With r2SCAN, we obtain for the (110) surface of Co5Ni4 (space group I4/mmm) a surface energy of 2.47 J/m².
With r2SCAN, we obtain for the (102) face of lanthanum iridium germanide La3IrGe2 (space group Pnma, #62) a surface energy of 0.97 J/m².
Calculations on the (10-11) face of zirconium aluminum carbide Zr5Al2C3 (space group R-3m, #166) with r2SCAN yield a surface energy of 2.01 J/m².
With r²SCAN+rVV10, we obtain for the (101) face of magnesium mercury telluride Mg3HgTe4 (space group I-42m, #121) a surface energy of 0.52 J/m².
Calculations on the (110) surface of GaSb15Br48 (space group Cm) with r²SCAN+rVV10 yield a surface energy of 0.16 J/m².
With r²SCAN+rVV10, we obtain for the (111) face of calcium arsenide Ca3As4 (space group Fdd2, #43) a surface energy of 0.71 J/m².
Calculations on α-ThSi2(105) with PBEsol yield a surface energy of 1.12 J/m².
Calculations on the (20-1) face of Lu2Cu3Ga intermetallic (space group Cm, #8) with r2SCAN yield a surface energy of 1.25 J/m².
With r2SCAN, we obtain for Na3La2B3O9(122) (space group Amm2, #38) a surface energy of 0.85 J/m².
With r2SCAN, we obtain for the (221) surface of L12 Pt3Zn (space group Pm-3m) a surface energy of 1.74 J/m².
With r2SCAN, we obtain for the (131) face of LaCu4Ag intermetallic (space group Cmmm, #65) a surface energy of 1.18 J/m².
With r²SCAN+rVV10, we obtain for La4Sb2O(001) (space group I4/mmm, #139) a surface energy of 0.64 J/m².
Calculations on the (10-17) face of tantalum vanadium carbide Ta2V2C3 (space group R-3m, #166) with r2SCAN yield a surface energy of 1.99 J/m².
With r²SCAN+rVV10, we obtain for the (10-1) face of calcium yttrium bismuth selenide CaYBiSe4 (space group P2/m, #10) a surface energy of 0.57 J/m².
Calculations on the (100) face of LaNiCuSn2 intermetallic (space group P4/nmm, #129) (spin-unpolarized) with r2SCAN yield a surface energy of 1.14 J/m².
With r²SCAN+rVV10, we obtain for In15Cd8AuGe8As32(103) (space group I-4, #82) a surface energy of 0.74 J/m².
Calculations on In2TeO6(100) (space group P42/mnm, #136) with r2SCAN yield a surface energy of 1.29 J/m².
Calculations on CsCl-type MgSc(310) with r2SCAN yield a surface energy of 1.24 J/m².
With r2SCAN, we obtain for AlB2-type MnB2(11-23) (space group P6/mmm, #191) a surface energy of 2.09 J/m².
Calculations on the (21-30) face of barium molybdenum selenide BaMo3Se3 (space group P63/m, #176) with r2SCAN (remark: perhaps lowered by a distortion) yield a surface energy of 0.47 J/m².
Calculations on the (01-12) surface of ScZrMnNi3 (space group R3m) with r2SCAN yield a surface energy of 1.98 J/m².
With r2SCAN, we obtain for the (001) face of SrMg4Ag intermetallic (space group Pmma, #51) a surface energy of 0.63 J/m².
With r²SCAN+rVV10, we obtain for U2C2Se(01-13) (space group P-3m1, #164) a surface energy of 1.51 J/m².
With r2SCAN, we obtain for the (10-14) face of hafnium niobium carbide HfNbC2 (space group R-3m, #166) a surface energy of 1.67 J/m².
Calculations on the (111) face of Fe4Ni5 intermetallic (space group P4/mmm, #123) with r2SCAN yield a surface energy of 2.66 J/m².
With r2SCAN, we obtain for the (001) face of barium strontium oxide BaSrO2 (space group I41/amd, #141) a surface energy of 0.50 J/m².
With r2SCAN, we obtain for the (111) face of Lu2Cu2Sn intermetallic (space group P4/mbm, #127) a surface energy of 1.34 J/m².
With r2SCAN, we obtain for the (110) face of Ti11Co4Ga9 intermetallic (space group Cmmm, #65) a surface energy of 1.85 J/m².
Calculations on the (110) surface of Ti3AuN (space group Pm-3m) with r2SCAN yield a surface energy of 2.34 J/m².
With r²SCAN+rVV10, we obtain for the (11-20) surface of Rb2PtC2 (space group P-3m1) a surface energy of 0.46 J/m².
With r2SCAN, we obtain for the (211) face of ZrNiIr intermetallic (space group Imma, #74) (spin-unpolarized) a surface energy of 2.23 J/m².
With r²SCAN+rVV10, we obtain for ZrIn7Hg16Ag8Se32(101) (space group P1, #1) a surface energy of 0.38 J/m².